Computed values

compound & space group & theory & remark & result \\
\hline
Rb$_2$ZnPdF$_6$ & I4/m, tetragonal & DFT (r2SCAN) & - & computed minimum direct band gap 1.75 eV \\
Au$_2$InBSe$_4$ & C2/c, monoclinic & hybrid DFT (HSE06) & - & computed minimum direct band gap 1.24 eV \\
Sc$_4$OsCl$_4$ & C2/c, monoclinic & DFT (r2SCAN) & - & computed minimum direct band gap 0.89 eV \\
AgTaCl$_8$ & P2/c, monoclinic & r2SCAN+rVV10 & - & computed minimum direct band gap 0.67 eV \\
CsTbSiS$_4$ & P2$_1$2$_1$2$_1$, orthorhombic & r2SCAN+rVV10 & 4f levels left out & computed minimum direct band gap 3.26 eV \\
PdGa$_2$Br$_8$ & C2/m, monoclinic & hybrid DFT (HSE06) & - & computed minimum direct band gap 2.77 eV \\
CoU$_2$O$_6$ & P321, trigonal & hybrid DFT (HSE06) & - & computed minimum direct band gap 3.62 eV; volumetric mass density 8.72 g/cc \\
α-quartz-type BeF$_2$ & - & r2SCAN+U & - & computed minimum direct band gap 9.56 eV \\
CsPt$_2$O$_3$ & R$\bar{3}$m, rhombohedral & hybrid DFT (HSE06) & - & computed minimum direct band gap 2.52 eV \\
K$_3$SbS$_4$ & I$\bar{4}$3m, cubic & hybrid DFT (HSE06) & - & computed minimum direct band gap 3.61 eV; volumetric mass density 2.55 g/cc; signed distance to the hull of all other phases (positive above) 8 meV/atom \\
Cs$_2$LiI$_3$ & Cmcm, orthorhombic & hybrid DFT (HSE06) & - & computed minimum direct band gap 4.94 eV \\
CaTiF$_4$ & I4$_1$/amd, tetragonal & r2SCAN+U & - & computed minimum direct band gap 2.64 eV \\
Ba$_2$FeNbO$_6$ & Fm$\bar{3}$m, cubic & DFT (r2SCAN) & - & computed minimum direct band gap 1.82 eV \\
TlTiCl$_3$ & C2/c, monoclinic & r2SCAN+U+rVV10 & - & computed minimum direct band gap 1.99 eV \\
CrOBr & Pmmn & hybrid DFT (HSE06) & - & computed minimum direct band gap 3.02 eV \\
CsPbTaO$_4$ & Pnma, orthorhombic & HSEsol & - & computed minimum direct band gap 5.09 eV; computed band gap with SOC 4.74 eV; volumetric mass density 6.94 g/cc; signed distance to the hull of all other phases (positive above) 115 meV/atom \\